DFT results

crystal  space group  system  method  remark  change in the rigid work of separation per Os atom (from the pure crystal's) [eV]  peak traction (in rigid separation, estimated at r2SCAN's peak opening) [GPa]  relative change in the peak traction (from the pure crystal's, estimated at r2SCAN's peak opening) [%]
Cu  Fm-3m  cleavage along a (111) plane doped with Os at Cu sites, 4.52 Os per nm² or 1 per 4 primitive cells of the plane, neutral cell, cut between atomic planes 2.06 Å apart  RPBE on rescaled r²SCAN geometries  not checked against measurements; may be of another magnetic state  0.61  21.1  21.6